r2SCAN meta-GGA predicts that Li2HfZrCo2Si2 (P-4m2) has a total magnetic moment per atom of 0.00 μ_B/atom.
r2SCAN+rVV10 predicts that BeGa2SbAsTe (P3m1) has a total magnetic moment per atom of 0.00 μ_B/atom.
r2SCAN+rVV10 predicts that Tl3CdCl5 (C2/m) has a total magnetic moment per atom of 0.00 μ_B/atom.
r2SCAN meta-GGA gives SnAs2O7 (P21/c) a total magnetic moment per atom of 0.00 μ_B/atom.
r2SCAN meta-GGA predicts that BaCu2O2 (I4_1/amd) has a total magnetic moment per atom of 0.00 μ_B/atom.
HSEsol predicts that BaRu(SO4)2 (C2/m) has a total magnetic moment per atom of 0.00 μ_B/atom.
r2SCAN meta-GGA gives shandite-type Pd3Pb2S2 a total magnetic moment per atom of 0.00 μ_B/atom.
r2SCAN meta-GGA predicts that Rb2Zn3Sn2S8 (Cccm) has a total magnetic moment per atom of 0.00 μ_B/atom.
r2SCAN meta-GGA predicts that La2C2As (Cmmm) has a total magnetic moment per atom of 0.00 μ_B/atom.
LAK predicts that Be11Al2Si11P24 (P1) has a total magnetic moment per atom of 0.00 μ_B/atom.
r2SCAN+rVV10 predicts that ordered InAs0.875P0.125 (F-43m) has a total magnetic moment per atom of 0.00 μ_B/atom.
r2SCAN meta-GGA predicts that Y3AlO6 (Cmc2_1) has a total magnetic moment per atom of 0.00 μ_B/atom.